Calculated properties

AuBi2As, (11-20) film, about 10 Å thick (on the ordered crystal's own axes), with Ni for the outermost Au
functional: HSE06 hybrid DFT
work function: 4.41 eV

titanium gold gallium carbide (Ti4AuGaC2) (space group P-6m2)
functional: r2SCAN meta-GGA
E_f: -0.83 eV atom⁻¹

Ti5Si (space group Cmmm), (100) surface, 3.9 Å film
functional: BEEF-vdW
computed band gap: 0.00 eV

titanium iridium cobalt germanide (TiIrCoGe) (space group I-4m2), neutral point defect Ti_Ge, 32-atom supercell, referenced to the pure elements
functional: GGA-PBEsol
formation energy E_f: 0.02 eV